First-principles data

crystal  symmetry  case  theory  remark  result
In2VPO8  Amm2  +3.6% isotropic strain within the (001) plane  rev-vdW-DF2  doubtful  hole mass (harmonic mean over directions) 1.653 m_e
Mo3WS8  Imm2  -  PBE+D3(BJ)  -  hole mass (harmonic mean over directions) 0.697 m_e
MgZn2O3  P63mc  +1% isotropic strain within the (10-10) plane  DFT (PBE)  -  hole mass (harmonic mean over directions) 0.934 m_e; energy relative to the unstrained cell 1.291 meV/atom; mean in-plane stress, positive in tension 1.770 GPa
WMoS2Se2  Cm  -0.75% isotropic strain within the (100) plane  PBE+D3(BJ)  -  hole mass (harmonic mean over directions) 0.816 m_e; energy relative to the unstrained cell 1.790 meV/atom; mean in-plane stress, positive in tension -1.954 GPa
Cd3Hg3Be5ZnS12  P31m  (0001) biaxial strain, ε_∥ = -4.5%, ε_⊥ = 0  DFT (r2SCAN)  -  hole mass (harmonic mean over directions) 0.473 m_e; energy relative to the unstrained cell 40.15 meV/atom; mean in-plane stress, positive in tension -7.597 GPa
Ge2SSe  Pmn21  -0.8% isotropic strain within the (010) plane  rev-vdW-DF2  -  hole mass (harmonic mean over directions) 0.272 m_e; energy relative to the unstrained cell 1.017 meV/atom; mean in-plane stress, positive in tension -0.819 GPa
CdCaF4  Cmmm  -  PBE+U  doubtful  hole mass (harmonic mean over directions) 2.574 m_e
lead metaantimonate  P-31m  -  DFT (PBEsol)  -  hole mass (harmonic mean over directions) 0.674 m_e
BaCaTiSnO6  I-4  -  DFT (PBE)  doubtful  hole mass (harmonic mean over directions) 1.539 m_e
LuGa2AlS6  R3  +1.5% isotropic strain within the (0001) plane  rev-vdW-DF2  -  hole mass (harmonic mean over directions) 0.813 m_e
SrC2N2S2  C2/c  -3% isotropic strain within the (001) plane  DFT (r2SCAN)  -  hole mass (harmonic mean over directions) 1.778 m_e; energy relative to the unstrained cell 7.169 meV/atom; mean in-plane stress, positive in tension -1.934 GPa
Na3HF2  C2/m  -0.8% uniaxial strain parallel to [100]  rev-vdW-DF2  doubtful  hole mass (harmonic mean over directions) 3.001 m_e